Formula	Space group	Case	Functional	Remark	Result
Si	-	Se(Si), spin-polarized, total moment 0 μB at charge state +2 and 1 μB at charge state +1	DD-r²SCAN	-	configuration coordinate displacement ΔQ for the +2/+1 transition 0.42 amu^½ Å; maximum ionic displacement between the +2 and +1 charge states 0.02 Å
wurtzite GaN	P63mc	interstitial O, net spin 1 μB at charge +1 and 0 μB at charge 0	DFT (r2SCAN)	the same atoms are lower as another defect	configuration coordinate displacement ΔQ for the +1/0 transition 3.59 amu^½ Å; maximum ionic displacement between the +1 and 0 charge states 0.43 Å
monoclinic HfO2	-	Br(O), O site, CN = 3 (Hf), d_avg = 2.08 Å, M = 0 μB (q = +3), 1 μB (q = +2)	HISS	it has rearranged away from the named sites; one charge is never the lowest (negative U)	configuration coordinate displacement ΔQ for the +3/+2 transition 7.32 amu^½ Å; maximum ionic displacement between the +3 and +2 charge states 0.59 Å
α-quartz SiO2	P3221	B on Si's site, net spin 2 μB at charge +1 and 1 μB at charge 0, in a metastable form at charge 0	DFT (r2SCAN)	the same atoms are lower as another defect; one charge would lose its carrier to a band	configuration coordinate displacement ΔQ for the +1/0 transition 2.13 amu^½ Å; maximum ionic displacement between the +1 and 0 charge states 0.20 Å
ZnGaInO4	No. 10	V(Ga), cation-ordered cell, M = 1 μB at charge -2, M = 0 μB at charge -3	hybrid DFT (HSE06)	one charge is never the lowest (negative U); the same atoms are lower as another defect	configuration coordinate displacement ΔQ for the -2/-3 transition 3.26 amu^½ Å; maximum ionic displacement between the -2 and -3 charge states 0.18 Å
β-Si3N4	No. 176	Hg(Si), spin-polarized, total moment 2 μB at charge state 0 and 1 μB at charge state -1	DD-r²SCAN	-	configuration coordinate displacement ΔQ for the 0/-1 transition 3.39 amu^½ Å; maximum ionic displacement between the 0 and -1 charge states 0.21 Å
4H-SiC	-	S(C), C_h site, net magnetic moment 0 μB when the charge is +2 and 1 μB when it is +1	hybrid DFT (HSE06)	-	configuration coordinate displacement ΔQ for the +2/+1 transition 1.26 amu^½ Å; maximum ionic displacement between the +2 and +1 charge states 0.20 Å
monoclinic ZrO2	P21/c	interstitial H, net spin 1 μB at charge 0 and 0 μB at charge -1, in a metastable form at charge -1	hybrid DFT (HSE06)	one charge is never the lowest (negative U)	configuration coordinate displacement ΔQ for the 0/-1 transition 1.49 amu^½ Å; maximum ionic displacement between the 0 and -1 charge states 0.13 Å
InP	-	Li(In), spin-polarized, total moment 1 μB at charge state -1 and 0 μB at charge state -2	DD-r²SCAN	-	configuration coordinate displacement ΔQ for the -1/-2 transition 2.36 amu^½ Å; maximum ionic displacement between the -1 and -2 charge states 0.16 Å
H_i near the a-Al2O3/a-InGaZnO4 interface	-	site in a-Al2O3 at 5.2 Å from interface no. 2, bound to 1 O in the +1 state and to 3 Al in the -1 state	hybrid DFT (HSE06)	one site in one model; a metastable level; its depth differs with its charge; this method missed its lab check; includes rebonding	configuration coordinate displacement ΔQ for the 0/-1 transition 6.5 amu^½ Å
wurtzite AlN	P63mc	N on Al's site, net spin 0 μB at charge 0 and 1 μB at charge -1, in a metastable form at charge -1	DD-r²SCAN	-	configuration coordinate displacement ΔQ for the 0/-1 transition 3.57 amu^½ Å; maximum ionic displacement between the 0 and -1 charge states 0.57 Å
bixbyite In2O3	Ia-3	vacancy of O next to interstitial H, net spin 1 μB at charge +2 and 0 μB at charge +1, in a metastable form at charge +2	DD-r²SCAN	one charge is never the lowest (negative U); the pair isn't bound at some charges	configuration coordinate displacement ΔQ for the +2/+1 transition 4.49 amu^½ Å; maximum ionic displacement between the +2 and +1 charge states 1.72 Å
extra hydrogen atom in an interstitial position near the (001) Si/SiO2 boundary (atomistic model 3)	-	site in a-SiO2 at 5.6 Å from interface no. 1, bound to 1 O in the +1 state and to 1 Si in the -1 state	hybrid DFT (HSE06)	one site in one model; one charge is only metastable; a lower state of another sort isn't counted; this method missed its lab check; includes rebonding	configuration coordinate displacement ΔQ for the +1/0 transition 4.7 amu^½ Å
alpha-Al2O3	No. 167	O(i), spin-polarized, total moment 2 μB at charge state +2 and 1 μB at charge state +1	DD-r²SCAN	the same atoms are lower as another defect; the spin is unsure	configuration coordinate displacement ΔQ for the +2/+1 transition 2.25 amu^½ Å; maximum ionic displacement between the +2 and +1 charge states 0.22 Å
regular Si–Si pair bond in the near-interface region of Si4O5N2 on Si(001)	-	Si side of interface 1, 1.0 Å in, 1×O + 3×Si bonding	hybrid DFT (HSE06)	one site in one model; one charge is only metastable; this method missed its lab check; includes rebonding	configuration coordinate displacement ΔQ for the +2/0 transition 7.1 amu^½ Å
beta-Ga2O3	No. 12	N(O), O site type: 3 × Ga at mean 1.87 Å, spin polarization 1 μB at q = 0 and 0 μB at q = -1, metastable minimum used for q = -1	DFT (r2SCAN)	-	configuration coordinate displacement ΔQ for the 0/-1 transition 1.91 amu^½ Å; maximum ionic displacement between the 0 and -1 charge states 0.20 Å